Computed values

formula	system	theory	remark	¹¹⁵In quadrupole coupling C_Q (eQV_zz/h) [MHz]
low-density a-InGaZnO4 (ρ = 5.24 g/cm³)	In atom (bonded to 4 O at 1.99 to 2.14 Å), defect-free, quenched sample 3	LAK on r2SCAN geometries	such values missed their lab check, which had only other elements; a learned potential made the glass	-291